## Cs$_{2}$RbKCd$_{4}$Sb$_{4}$ (C2/m, no. 12)
DFT-LDA results
remark: doubtful: it includes the strain energy of another functional's geometry
energy of mixing ΔE$_{mix}$ (reference states: CsKCd$_{2}$Sb$_{2}$ and CsRbCd$_{2}$Sb$_{2}$, both in space group P$\bar{3}$m1): 2.137 meV atom⁻¹